Computed values

When the (001) face of MgHf₂S₄ (C2/m, #12) (d_slab = 16.4 Å) is calculated with r2SCAN meta-GGA, the electronic density of states near the Fermi level (within about 0.2 eV) is 0.263 states/eV per atom.
When an I_S center (next to 1 Hg and 3 Mg) in MgHgZn₂S₄ (R3m, #160) (on 1 of 16 sublattice sites) is calculated with HSE06 hybrid DFT, the calculated max. energy gap near E_F is 1.460 eV and the calculated energy of the lowest unoccupied state relative to the highest occupied state is 0.000 eV.
When La2Sc2BiSb (I4mm) is calculated with DFT (PBEsol), the electronic density of states near the Fermi level (within about 0.2 eV) is 1.470 states/eV per atom, the G_H is 30.98 GPa, the isotropic Young's modulus in the Voigt–Reuss–Hill (VRH) scheme is 80.25 GPa, the c11 is 96.70 GPa, the c12 is 52.37 GPa and the c13 is 42.25 GPa.
When a N_O center (site 2 of 4) in RbEuS₂O₈ (C2/c, #15) (on 1 of 32 sublattice sites) is calculated with DFT (PBEsol), the unit-cell edge length a is 13.59 Å, the unit-cell edge length b is 5.430 Å, the c-axis length is 9.540 Å, the average distance from the dopant site to its nearest neighbor is 1.591 Å and the relative change in volume per atom is 1.105 %.
We ran DFT-LDA on Ni₂B (Fm3̄m, #225) and found that its electronic density of states near the Fermi level (within about 0.4 eV) is 0.399 states/eV per atom.
When the (010) face of La₂PtAs (Cmcm, #63) (d_slab = 11.8 Å) is calculated with DFT (PBEsol), the work function Φ is 3.6 eV.
When the (110) face of Ti₃CN₂ (Cmcm, #63) (d_slab = 8.0 Å) is calculated with HISS, the work function Φ is 3.5 eV.
We ran r2SCAN meta-GGA on EuNiGe₃ (I4mm, #107) and found that its volume per atom is 18 Å^3/atom.
We ran r2SCAN-L on MgY₂CoO₆ (R3̄, #148) and found that its max. atomic spin moment m_s is 0.781 μ_B.
When LaCuAl3 (Fmm2) is calculated with r2SCAN meta-GGA, the electronic density of states near the Fermi level (within about 0.4 eV) is 0.278 states/eV per atom, the G_H is 58.42 GPa, the isotropic Young's modulus in the Voigt–Reuss–Hill (VRH) scheme is 142.9 GPa, the Poisson's ratio (Hill) is 0.223, the speed of sound (longitudinal, polycrystalline) is 5.840 km/s and the polycrystalline transverse sound velocity is 3.488 km/s.
We ran DFT-LDA on Nb3Au (Pm-3n) and found that its electronic density of states near the Fermi level (within about 0.4 eV) is 1.187 states/eV per atom.
When the (112̄0) face of PtBi₂Se (R3̄m, #166) (d_slab = 4.0 Å) is calculated with HSE06 hybrid DFT (remark: doubtful: it includes the strain energy of another functional's geometry), the surface energy is 0.3 J m-2.
When a Sb_Sn center (next to 1 Ge, 1 Si and 2 Sn) in SnGe₂Si₄ (P1, #1) (on 1 of 4 sublattice sites) is calculated with r2SCAN meta-GGA, the ΔE_sub is 0.5 eV.
We ran vdW-DF-C09 on a V_Mo⁰ center (site 1 of 3) in TaMo₂N₃ (P3̄1m, #162) (36-atom cell, chemical potentials of the pure elements) (remark: doubtful: it includes the strain energy of another functional's geometry) and found that its energy of formation is 1.3 eV.
We ran MS-PBEl on a Sr_Rb center in Rb₂PdH₆ (Fm3̄m, #225) (on 1 of 8 sublattice sites) (remark: doubtful) and found that its net spin magnetisation per cell is 0.108 μ_B and its max. atomic spin moment m_s is 0.006 μ_B.
We ran r2SCAN meta-GGA on a neutral Rh-on-Nb antisite (site 1 of 3) in Nb7Rh (R-3m) (32-atom cell) and found that its average nearest-neighbor outward relaxation at the defect site is -0.010 Å and its displacement d_max of the most displaced host atom is 0.076 Å.
When a Fe_V center (site 2 of 2) in V₄AuC₂S (P6̄m2, #187) (on 1 of 16 sublattice sites) is calculated with r2SCAN+rVV10, the electronic density of states near the Fermi level (within about 0.4 eV) is 0.680 states/eV per atom.
We ran PBEsol+DMFT on Sc substituting for Ti (next to 2 Co, 4 Cu and 8 Ti) in Ti2CoCu (P4mm) (1 in 16) and found that its largest lasting magnetic moment of any d shell in the paramagnetic regime is 0.570 μ_B and its max. instantaneous d moment is 1.679 μ_B.
We ran PBEsol+D3+SOC on GaSF (P3m1) and found that its calculated E_g (direct) is 3.242 eV.
We ran r2SCAN+rVV10 on the (110) face of Rb₃CoH₆ (Fm3̄m, #225) (d_slab = 11.9 Å) and found that its surface energy is 0.5 J m-2.
We ran SCAN+rVV10 on Y2ScGaN (P4/mmm) and found that its electronic density of states near the Fermi level (within about 0.4 eV) is 0.446 states/eV per atom.
When ScCr₂Te₄ (C2/m, #12) is calculated with HSE12s, the net spin moment is 1.0 Bohr magnetons per atom.
When In₃Bi₂SbS₆ (Cm, #8) is calculated with r2SCAN+rVV10+SOC, the volume per atom is 26 Å^3/atom.
When a neutral Cu interstitial in CaMg2Cu2 (I4/mmm) (25-atom cell, from the pure elements) is calculated with DFT (PBEsol), the energy of formation is 1.0 eV.